Formula & System & Method & Shortest Rh-C separation between the reactant's central atom and its leaving ligand [Å] & Maximum Rh-C distance to the leaving ligand in the reactant [Å] & Total Wiberg-Mayer bond order to the leaving ligand & Q_Bader(L), L = leaving ligand, reactant geometry [e] & non-ZPE-corrected dissociation energy to fragments in their unrelaxed geometries [kJ mol⁻¹] \\
\hline
gas-phase reaction Rh(EtCp)(chd) → Rh(chd) + EtCp & chd: 1,3-cyclohexadiene & PBE0-D3(BJ) & 2.192 & 2.269 & 1.15 & -0.24 & 486 \\
gas-phase reaction RhCp(C2Me2)(CO) → RhCp(CO) + butyne & C2Me2: 2-butyne, butyne: 2-butyne & PBE0-D3(BJ) & 2.102 & 2.108 & 0.95 & -0.07 & 263 \\
gas-phase reaction Rh(allyl)(chd) → Rh(chd) + allyl & chd: 1,3-cyclohexadiene & PBE0-D3(BJ) & 2.144 & 2.166 & 1.14 & -0.25 & 391 \\
gas-phase reaction Rh(hfac)(cod) → Rh(hfac) + cod & cod: 1,5-cyclooctadiene, hfac: hexafluoroacetylacetonato & PBE0-D3(BJ) & 2.093 & 2.107 & 2.05 & 0.04 & 473 \\
gas-phase reaction Rh(EtCp)(cod) → Rh(cod) + EtCp & cod: 1,5-cyclooctadiene & PBE0-D3(BJ) & 2.212 & 2.283 & 1.07 & -0.25 & 426 \\